[LDA force theorem, mean field] Cu5F14 [P-1], transition: Curie: mean-field Curie temperature by the force theorem = 280 K
[PBE force theorem, mean field] FeCoCsO4 [P63], transition: Curie: mean-field Curie temperature by the force theorem = 2750 K
[PBE force theorem, mean field] FeTi [Cmmm], transition: Curie: mean-field Curie temperature by the force theorem = 706 K
[PBE force theorem, mean field] Ni2MnVSb2 [P-4m2], transition: Curie: mean-field Curie temperature by the force theorem = 640 K